H2CoO2 [C2/m, No. 12], Ag_Co center, 1/6 substitution | r2SCAN+rVV10 | unit-cell parameter a: 5.597 Å | cell parameter along the b axis: 3.211 Å | cell parameter along the c axis: 4.501 Å | avg. dopant–NN distance (6 neighbors): 2.416 Å | change in average atomic volume: 3.768 %